Na3SbS4 in I-43m, +6.75% shear strain between [001] and [110]; GW (G0W0 from PBE); calculated Eg 3.3 eV
NiSi (nickel monosilicide) in Pmmn, no. 59; LDA; wavenumber of the lowest-lying optical phonon at the Brillouin zone centre (negative if imaginary) 179.8 cm-1